r²SCAN gives Al2Si2O7 in P-1, triclinic a volume of 8 Å^3/atom.
r2SCAN+U predicts that NiGeRuO5 in P-1, triclinic has a volume of 10 Å^3/atom.